First-principles data

compound; symmetry; case; method; result
Mg2Zn2S3Se; P3m1, no. 156; (11-20) surface plane, film 3.9 angstroms in thickness; WC; ionization potential 6.1 eV
Ni; -; (11-20) film, about 8 Å thick, with Fe for the outermost Ni; PBE; calculated band gap 0.0 eV